HSE predicts that vacant N site near the boundary between Al2O3 and GaN(0001) (in GaN, 6.2 Å from interface 2 (GaN (000-1), N face, against Al2O3), 4 Ga neighbours) (remark: one site in one model) has a net spin moment, q = 0 of 1 μB, a R_min(Ga-Ga) across the vacancy (charge 0) of 2.88 Å and a max. Hirshfeld spin per atom (Ga, q = 0) of 0.16 μB.
DD-PBE0 on HSE06 geometries gives Ti on Si's site in Si2N2O (Cmc21) (charge -1, spin 1/2, about C1 symmetry) an integrated spin density summed over all N sites of 0.07 electrons, an integrated spin density summed over all O sites of 0.02 electrons, an integrated spin density summed over all Si sites of 0.04 electrons and an integrated spin density summed over all Ti sites of 0.88 electrons.
transition-state theory on rev-vdW-DF2//r2SCAN+rVV10 gives phenol adsorbed on clean Ru(0001) surface (simulation cell cross-section 1.01 nm²) (remark: this method missed its lab check on desorption) an Arrhenius activation energy E_a,des for desorption of the intact molecule, T = 250 °C of 2.48 eV, a log10 k_des (k_des in s⁻¹) for desorption of the intact molecule at 150 °C of -11.1, a log10 k_des (k_des in s⁻¹) for desorption of the intact molecule at 250 °C of -5.5, a log10 k_des (k_des in s⁻¹) for desorption of the intact molecule at 350 °C of -1.6 and a log10 k_des (k_des in s⁻¹) for desorption of the intact molecule at 450 °C of 1.1.
r2SCAN-D4//PBE0-D3(BJ) predicts that the gas-phase reaction GeCl(NMe2)3 → Ge(NMe2)3 + Cl has an enthalpy of bond dissociation at 298 K of 391.8 kJ mol⁻¹.
LAK gives Nb2Be17 (R-3m) (structure optimized with r2SCAN) a mean Fermi velocity v_F of 6.23 ×10⁵ m/s.
r²SCAN predicts that F bound to the Ti vacancy in titanium disilicide (Fddd) (F neighboring 1 Si and 1 Ti, vacancy creation included, reference states: F2(g) for added F, elemental titanium for removed Ti) (remark: not checked against measurements) has an E_sol (no ZPE) of 2.19 eV and an E_sol (with ZPE) of 2.22 eV.
HSE06+rVV10 on r2SCAN+rVV10 geometries gives one Fe atom on free-standing monolayer 1H-MoS2 with O in place of one S of the upper face (where it lands from above, in a periodic sheet of 81 atoms) an ε_HOMO relative to E_vac on the atom's side of -4.78 eV and a LUMO energy relative to the vacuum level on the atom's side of -4.05 eV.
PBE0-D3(BJ)//ωB97X-D3(BJ) predicts that the gas-phase dissociative electron attachment e⁻ + MoO2Cl2(OMe2) → MoOCl2(OMe2)⁻ (as loosely held pieces) + O (remark: not checked against measurements) has an E_th (thermochemical, 0 K) of 4.08 eV.